Calculated properties

Sn_Ga substitutional defect at the interface between Au(001) and β-Ga2O3(100), 0.71×10¹⁴ per cm² by r²SCAN (remark: an idealized interface; this method failed its lab check on Si and Ge) → segregation energy E_seg from the β-Ga2O3 bulk to the interface -1.27 eV, dopant-induced shift of the electron Schottky barrier 0.14 eV
Ti impurity at the W site of the WSi2(110)/Si(001) heterointerface, 0.56×10¹⁴ per cm² by r²SCAN (remark: another sort of site lies lower; an idealized interface; this method failed its lab check) → bulk-to-interface segregation energy ΔE_seg (WSi2 bulk reference) -0.11 eV, dopant-induced shift of the electron Schottky barrier -0.02 eV
selenium substituting for arsenic at the Au(001)/GaAs(001) interface, 1.56×10¹⁴ per cm² by r²SCAN (remark: the reference site may not be converged; a lone dopant may differ; an idealized interface; this method failed its lab check on Si and Ge) → bulk-to-interface segregation energy ΔE_seg (GaAs bulk reference) -0.95 eV
Al substituting for Si at the Ti5Si3(0001)/Si(111) interface, 1.95×10¹⁴ per cm² by r²SCAN (remark: another sort of site lies lower; the contact is strongly strained; an idealized interface; this method failed its lab check) → interfacial segregation energy (Si bulk reference) -1.24 eV, bulk-to-interface segregation energy ΔE_seg (Ti5Si3 bulk reference) -1.31 eV, ΔE for impurity transfer (bulk Si → bulk Ti5Si3) 0.07 eV
Ti in place of Si at the interface of SiO2 on Si(001), abrupt model, 1.69×10¹⁴ per cm² by HSE06 (remark: another sort of site lies lower; an idealized interface; this method failed its lab check) → interfacial segregation energy (Si bulk reference) -3.00 eV, ΔV_dopant (electron energy, SiO2 − Si) -0.03 eV
Cl as an interstitial at the interface of NiSi(001) on Si(001), 0.56×10¹⁴ per cm² by r²SCAN (remark: another sort of site lies lower; the contact is strongly strained; an idealized interface; this method failed its lab check) → interfacial segregation energy (Si bulk reference) -2.72 eV, bulk-to-interface segregation energy ΔE_seg (NiSi bulk reference) -4.87 eV
La in place of Ni at the interface of NiSi0.5Ge0.5(10-1) on Si0.5Ge0.5(111), 1.88×10¹⁴ per cm² by HSE06 (remark: another sort of site lies lower; a lone dopant may differ; an idealized interface; the same calculation in r2SCAN failed its lab check) → bulk-to-interface segregation energy ΔE_seg (NiSi0.5Ge0.5 bulk reference) -3.41 eV, dopant-induced shift of the electron Schottky barrier 0.01 eV
Sc in place of W at the interface of WSi2(110) on Si(001), 1.12×10¹⁴ per cm² by r²SCAN (remark: another sort of site lies lower; a lone dopant may differ; an idealized interface; this method failed its lab check) → bulk-to-interface segregation energy ΔE_seg (WSi2 bulk reference) -0.78 eV, dopant-induced shift of the electron Schottky barrier 0.02 eV
Ge substituting for Si at the ScSi(010)/Si(001) interface, 0.42×10¹⁴ per cm² by r²SCAN (remark: an idealized interface; this method failed its lab check) → interfacial segregation energy (Si bulk reference) -0.16 eV, bulk-to-interface segregation energy ΔE_seg (ScSi bulk reference) -0.08 eV
germanium substituted for aluminum or gallium at the interface between AlAs and the GaAs(001) substrate, 1.56×10¹⁴ per cm² by r²SCAN → bulk-to-interface segregation energy ΔE_seg (GaAs bulk reference) -0.03 eV, bulk-to-interface segregation energy ΔE_seg (AlAs bulk reference) -0.01 eV, impurity energy difference (AlAs bulk minus GaAs bulk) -0.02 eV
Bi in place of As or P at the interface of In0.5Ga0.5As on InP(001), 1.43×10¹⁴ per cm² by r²SCAN → bulk-to-interface segregation energy ΔE_seg (InP bulk reference) -0.07 eV, bulk-to-interface segregation energy ΔE_seg (In0.5Ga0.5As bulk reference) 0.04 eV, impurity energy difference (In0.5Ga0.5As bulk minus InP bulk) -0.12 eV, change in the band discontinuities ΔEv and ΔEc (In0.5Ga0.5As minus InP) 0.00 eV
Ge substituting for Ga at the Al(001)/GaAs(001) interface, As-terminated, 1.56×10¹⁴ per cm² by HSE06 (remark: the reference site may not be converged; an idealized interface; the same calculation in r2SCAN failed its lab check on Si and Ge) → bulk-to-interface segregation energy ΔE_seg (GaAs bulk reference) -0.70 eV
substitutional O on the P site at the In0.5Al0.5P/In0.5Ga0.5P(001) interface, 1.55×10¹⁴ per cm² by HSE06 → bulk-to-interface segregation energy ΔE_seg (In0.5Ga0.5P bulk reference) -0.89 eV, bulk-to-interface segregation energy ΔE_seg (In0.5Al0.5P bulk reference) -0.01 eV, impurity energy difference (In0.5Al0.5P bulk minus In0.5Ga0.5P bulk) -0.88 eV, change in the band discontinuities ΔEv and ΔEc (In0.5Al0.5P minus In0.5Ga0.5P) 0.00 eV
B_Si substitutional defect at the Si(111)-SiO2 interface, graded-interface model, 0.49×10¹⁴ per cm² by r²SCAN (remark: a nearly equal site gives another shift; an idealized interface; this method failed its lab check) → interfacial segregation energy (Si bulk reference) -0.13 eV
Ga substituting for Si at the Sc3Si5(11-20)/Si(001) interface, 1.12×10¹⁴ per cm² by r²SCAN (remark: the reference site may not be converged; a lone dopant may differ; an idealized interface; this method failed its lab check) → interfacial segregation energy (Si bulk reference) -1.06 eV, bulk-to-interface segregation energy ΔE_seg (Sc3Si5 bulk reference) -0.11 eV, ΔE for impurity transfer (bulk Si → bulk Sc3Si5) -0.95 eV
arsenic replacing silicon at the interface between NiSi(001) and Si(001), 1.12×10¹⁴ per cm² by r²SCAN (remark: the contact is strongly strained; the reference site may not be converged; an idealized interface; this method failed its lab check) → interfacial segregation energy (Si bulk reference) -0.84 eV, bulk-to-interface segregation energy ΔE_seg (NiSi bulk reference) -1.08 eV, ΔE for impurity transfer (bulk Si → bulk NiSi) 0.24 eV
B substituting for Si at the NiSi(100)/Si(111) interface, 0.65×10¹⁴ per cm² by r²SCAN (remark: a nearly equal site gives another shift; the contact is strongly strained; the reference site may not be converged; an idealized interface; this method failed its lab check) → interfacial segregation energy (Si bulk reference) -0.50 eV, bulk-to-interface segregation energy ΔE_seg (NiSi bulk reference) -1.15 eV
tin substituted for gallium or indium at the interface between In0.25Ga0.75N and the GaN(0001) substrate, 2.85×10¹⁴ per cm² by HSE06 → bulk-to-interface segregation energy ΔE_seg (GaN bulk reference) -0.27 eV, bulk-to-interface segregation energy ΔE_seg (In0.25Ga0.75N bulk reference) -0.01 eV, impurity energy difference (In0.25Ga0.75N bulk minus GaN bulk) -0.26 eV
O in place of P at the interface of Au(001) on InP(001), 1.43×10¹⁴ per cm² by r²SCAN (remark: an idealized interface; this method failed its lab check on Si and Ge) → bulk-to-interface segregation energy ΔE_seg (InP bulk reference) -0.61 eV, dopant-induced shift of the electron Schottky barrier -0.17 eV
Mo impurity at the Pt site of the PtSi(001)/Si(001) heterointerface, 0.84×10¹⁴ per cm² by HSE06 (remark: an idealized interface; the same calculation in r2SCAN failed its lab check) → bulk-to-interface segregation energy ΔE_seg (PtSi bulk reference) 0.29 eV, dopant-induced shift of the electron Schottky barrier -0.14 eV
Se in place of Ge or Si at the interface of PtSi(110) on Si0.5Ge0.5(111), 1.25×10¹⁴ per cm² by HSE06 (remark: the reference site may not be converged; an idealized interface; the same calculation in r2SCAN failed its lab check) → bulk-to-interface segregation energy ΔE_seg (Si0.5Ge0.5 bulk reference) -1.87 eV, bulk-to-interface segregation energy ΔE_seg (PtSi bulk reference) -2.60 eV, impurity energy difference (PtSi bulk minus Si0.5Ge0.5 bulk) 0.73 eV
Na as an interstitial at the interface of SiO2 on Si0.75Ge0.25(001), 1.66×10¹⁴ per cm² by r²SCAN (remark: a lone dopant may differ; an idealized interface; this method failed its lab check) → bulk-to-interface segregation energy ΔE_seg (Si0.75Ge0.25 bulk reference) -2.16 eV
thallium occupying the germanium site at the interface of GaAs grown on (001)-oriented germanium, 1.55×10¹⁴ per cm² by HSE06 → interfacial segregation energy (Ge bulk reference) -0.62 eV
selenium occupying the silicon site at the interface of GaP grown on (001)-oriented silicon, 1.69×10¹⁴ per cm² by HSE06 → interfacial segregation energy (Si bulk reference) -0.17 eV
interstitial Cl at the Si0.75Ge0.25/Si(001) interface, 0.84×10¹⁴ per cm² by r²SCAN (remark: the alloy is an ordered stand-in) → interfacial segregation energy (Si bulk reference) -0.06 eV, bulk-to-interface segregation energy ΔE_seg (Si0.75Ge0.25 bulk reference) 0.04 eV
In substituting for Si at the ZrSi(001)/Si(111) interface, 1.95×10¹⁴ per cm² by HSE06 (remark: the contact is strongly strained; an idealized interface; the same calculation in r2SCAN failed its lab check) → interfacial segregation energy (Si bulk reference) -1.08 eV, bulk-to-interface segregation energy ΔE_seg (ZrSi bulk reference) -1.54 eV, ΔE for impurity transfer (bulk Si → bulk ZrSi) 0.46 eV
Pt_Ni at the B-type NiSi2(111)/Si(111) interface, 0.49×10¹⁴ per cm² by r²SCAN (remark: an idealized interface; this method failed its lab check) → bulk-to-interface segregation energy ΔE_seg (NiSi2 bulk reference) -0.22 eV, dopant-induced shift of the electron Schottky barrier 0.00 eV
Se substituting for Si at the NiSi(212)/Si(001) interface, 0.56×10¹⁴ per cm² by r²SCAN (remark: the contact is strongly strained; an idealized interface; this method failed its lab check) → interfacial segregation energy (Si bulk reference) -1.48 eV, bulk-to-interface segregation energy ΔE_seg (NiSi bulk reference) -1.36 eV
P substituting for Si at the NiSi(101)/Si(111) interface, 1.95×10¹⁴ per cm² by HSE06 (remark: an idealized interface; the same calculation in r2SCAN failed its lab check) → interfacial segregation energy (Si bulk reference) -1.39 eV, bulk-to-interface segregation energy ΔE_seg (NiSi bulk reference) -1.11 eV, ΔE for impurity transfer (bulk Si → bulk NiSi) -0.27 eV, dopant-induced shift of the electron Schottky barrier 0.06 eV
Y in place of Ti at the interface of Ti5Si3(10-11) on Si(001), 0.56×10¹⁴ per cm² by r²SCAN (remark: the contact is strongly strained; an idealized interface; this method failed its lab check) → bulk-to-interface segregation energy ΔE_seg (Ti5Si3 bulk reference) -1.41 eV
Sn substituting for Si at the WSi2(110)/Si(001) interface, 0.56×10¹⁴ per cm² by r²SCAN (remark: an idealized interface; this method failed its lab check) → interfacial segregation energy (Si bulk reference) -0.45 eV, bulk-to-interface segregation energy ΔE_seg (WSi2 bulk reference) -2.19 eV, dopant-induced shift of the electron Schottky barrier -0.02 eV
Cl in an interstitial site at the interface between WSi2(110) and the Si(001) substrate, 1.12×10¹⁴ per cm² by r²SCAN (remark: another sort of site lies lower; an idealized interface; this method failed its lab check) → interfacial segregation energy (Si bulk reference) -2.73 eV, bulk-to-interface segregation energy ΔE_seg (WSi2 bulk reference) -8.71 eV, ΔE for impurity transfer (bulk Si → bulk WSi2) 5.98 eV, dopant-induced shift of the electron Schottky barrier 0.03 eV